| crystal | case | method | remark | result |
|---|---|---|---|---|
| HfCl4 adsorbed on α-cristobalite SiO2(101) with 4.9 Si-H per nm² | coverage 0.61 per nm², intact | CCSD(T)-corrected RPA+rSE//r2SCAN+rVV10 | not checked against measurements | E$_{ad}$ (negative values indicate attraction to the surface) -0.37 eV |
| clean TiN(100) surface | tricarbonyl(2,3-dimethylbutadiene)ruthenium adsorbed on a full inhibitor layer of acetic acid (bound by AcOH → C2H3O2* + ½ H2; 5.6 per nm²), supercell area of 1.78 nm² | r2SCAN+rVV10 | its electronic state is in doubt | nearest-neighbour distance from the molecule's C to inhibitor H 2.70 Å; elevation of the precursor's Ru above the highest non-hydrogen atom of the undisturbed layer 2.8 Å; total Bader charge of the adsorbed molecule -0.01 e |
| the gas-phase dissociation WCl2(NH2)⁻ → WCl2⁻ + NH2 | - | ωB97M-V//ωB97X-D3(BJ) | not checked against measurements; a ground state's spin is unsure | dissociation energy at 0 K 3.16 eV |
| gas-phase reaction HfCp2Cl2 + cyclo[NHSiH2NHSiH2] → Hf(cyclo[NSiH2NHSiH2])Cp2Cl + HCl | second reactant: a molecular model of a silazane ring of two Si; surface modeled: silicon nitride | ωB97M-V//ωB97X-D3(BJ) | not checked against measurements; a structure keeps a stray imaginary mode | enthalpy change from reactants to products at 298 K 65.0 kJ mol⁻¹; molar Gibbs energy change on reaction at 100 °C and a pressure of 1 bar 77.4 kJ mol⁻¹; molar Gibbs energy change on reaction at 200 °C and a pressure of 1 bar 81.2 kJ mol⁻¹; molar Gibbs energy change on reaction at 300 °C and a pressure of 1 bar 85.0 kJ mol⁻¹; molar Gibbs energy change on reaction at 400 °C and a pressure of 1 bar 88.8 kJ mol⁻¹ |
| two-atom system of uncharged Ne and Al in free space | lowest-lying state found, central collision (b = 0), energy in the centre-of-mass frame | scalar-relativistic MP2 | not checked against measurements | internuclear separation at closest approach for E = 1 eV 1.933 Å; internuclear separation at closest approach for E = 3 eV 1.549 Å; internuclear separation at closest approach for E = 10 eV 1.237 Å; internuclear separation at closest approach for E = 30 eV 1.007 Å; internuclear separation at closest approach for E = 100 eV 0.777 Å; internuclear separation at closest approach for E = 300 eV 0.535 Å |
| gaseous SiF2(NH2)2⁺ | doublet, cation of: diaminodifluorosilane | ωB97X-D3(BJ) | - | central atom–ligand distance d(Si–F) 1.553 Å; central atom–ligand distance d(Si–N) 1.722 Å; bond angle ∠(F–Si–F) 116 deg; F–Si–N interatomic angle 111 deg; bond angle ∠(N–Si–N) 96 deg |
| otherwise H-covered (11$\bar{2}$0) surface of 4H-SiC | reaction H(g) + CH3* → CH4(g) (abstraction by a radical) at a surface Si atom, adjacent C-H group, surface supercell of 1.07 nm² | HSE06-D3(BJ)//r2SCAN+rVV10 | not checked against measurements | energy of the separated products relative to the separated reactants -0.89 eV |
| an isolated pair of neutral Na and Si atoms | lowest electronic state found | scalar-relativistic r2SCAN | - | highest occupied molecular orbital (HOMO) energy at r = 0.35 Å -4.89 eV; highest occupied molecular orbital (HOMO) energy at r = 0.4 Å -5.08 eV; highest occupied molecular orbital (HOMO) energy at r = 0.45 Å -5.29 eV; highest occupied molecular orbital (HOMO) energy at r = 0.5 Å -5.53 eV; highest occupied molecular orbital (HOMO) energy at r = 0.6 Å -4.97 eV; highest occupied molecular orbital (HOMO) energy at r = 0.7 Å -4.17 eV |